BaIn2Ga (Amm2), (010) surface, 12.6 Å film by r2SCAN+SOC (remark: doubtful: it includes the strain energy of another functional's geometry) => surface energy γ 0.47 J/m^2
tetragonal GdRuSi (100) (P4/nmm, tetragonal), 10.4 Å thick film by LDA (remark: doubtful: it includes the strain energy of another functional's geometry) => surface energy γ 1.82 J/m^2
rhombohedral Mg₃Bi₂ (magnesium bismuthide) (R3̄c, rhombohedral), (0001) surface, 17.2 Å thick film by MS-PBEl (remark: doubtful: it includes the strain energy of another functional's geometry) => surface energy γ 0.34 J/m^2
monoclinic W₂Ga₂Al₇ (010) (C2/m, monoclinic), 12.2 Å thick film by r2SCAN => surface energy γ 1.42 J/m^2